Y3MgO in Pm-3m, Y 3d5/2 level / DFT-HSE06 / Fermi-level-referenced binding energy (BE) 154.98 eV
Cu3S2 in P-42_1m, Cu 2p level, reference: copper, in space group 225 / DFT-r2SCAN / Fermi-level-referenced binding energy (BE) 932.25 eV / BE shift -0.45 eV / initial-state shift -0.47 eV / screening contribution to the core-level shift 0.02 eV
Hf2Pd in I4/mmm, Pd 3d level, reference: palladium, in space group 225 / DFT-r2SCAN / Fermi-level-referenced binding energy (BE) 336.81 eV / BE shift 1.73 eV / initial-state shift 1.26 eV / screening contribution to the core-level shift 0.47 eV
Hf in P6/mmm, Hf 4f core level, reference: hafnium, in space group 194 / DFT-r2SCAN / Fermi-level-referenced binding energy (BE) 14.01 eV / BE shift -0.19 eV / initial-state shift -0.17 eV / screening contribution to the core-level shift -0.01 eV
phi-Mn3Al10, Mn 2p level, reference: ferromagnetic MnP, in space group 62 / DFT-r2SCAN / Fermi-level-referenced binding energy (BE) 638.27 eV / BE shift -0.43 eV / initial-state shift -0.67 eV / screening contribution to the core-level shift 0.24 eV
Fe5Si2B in I4/mcm, Fe 2p level, reference: LaFePO, in space group 129 / DFT-r2SCAN / Fermi-level-referenced binding energy (BE) 707.22 eV / BE shift 0.42 eV / initial-state shift 0.40 eV / screening contribution to the core-level shift 0.02 eV
rutile MoO2 in P42/mnm, O 1s core level, reference: IrO2, in space group 136 / DFT-r2SCAN / Fermi-level-referenced binding energy (BE) 529.84 eV / BE shift -0.16 eV / initial-state shift -0.49 eV / screening contribution to the core-level shift 0.33 eV
C15 LaRh2 in Fd-3m, Rh 3d5/2 level / DFT-HSE06 / Fermi-level-referenced binding energy (BE) 304.69 eV
CuGe in P6_3/mmc, Cu 2p level, reference: copper, in space group 225 / DFT-r2SCAN / Fermi-level-referenced binding energy (BE) 933.54 eV / BE shift 0.84 eV / initial-state shift 0.98 eV / screening contribution to the core-level shift -0.13 eV
SrAl2Ge2 in P-3m1, Sr 3d5/2 level / DFT-HSE06 (remark: The crystal has few states at the Fermi level, so the lifted electron may raise that level in the supercell, and the energy with it. In r2SCAN such crystals' lines lay up to 0.8 eV above those with the electron taken out) / Fermi-level-referenced binding energy (BE) 132.51 eV
Ti5Si4 in P4_12_12, Si 2p level, reference: silicon, in space group 227 / DFT-r2SCAN / Fermi-level-referenced binding energy (BE) 98.06 eV / BE shift -0.73 eV / initial-state shift -0.43 eV / screening contribution to the core-level shift -0.30 eV
YRh2Ge2 in I4/mmm, Ge 3d5/2 level / DFT-HSE06 / Fermi-level-referenced binding energy (BE) 28.87 eV
TiNb3N4 in Pm-3m, Ti 2p level, reference: titanium, in space group 194 / DFT-r2SCAN / Fermi-level-referenced binding energy (BE) 454.69 eV / BE shift 0.89 eV / initial-state shift 1.17 eV / screening contribution to the core-level shift -0.28 eV
AlTi7N8 in Fm-3m, Ti 2p level, reference: titanium, in space group 194 / DFT-r2SCAN / Fermi-level-referenced binding energy (BE) 454.71 eV / BE shift 0.91 eV / initial-state shift 1.02 eV / screening contribution to the core-level shift -0.11 eV
SrCaRu2Si4 in Pm, Ru 3d5/2 level / DFT-HSE06 / Fermi-level-referenced binding energy (BE) 277.65 eV
TaW14Mo in Cmmm, Ta 4f level, reference: tantalum, in space group 229 / DFT-r2SCAN / Fermi-level-referenced binding energy (BE) 22.19 eV / BE shift 0.59 eV / initial-state shift 0.32 eV / screening contribution to the core-level shift 0.28 eV
rhombohedral graphite (C) in R-3m, C 1s core level, reference: graphite, in space group 194 / DFT-r2SCAN / Fermi-level-referenced binding energy (BE) 284.09 eV / BE shift -0.31 eV / initial-state shift 0.01 eV / screening contribution to the core-level shift -0.31 eV
LaCu2 in P6/mmm, Cu 2p3/2 level / DFT-HSE06 / Fermi-level-referenced binding energy (BE) 930.64 eV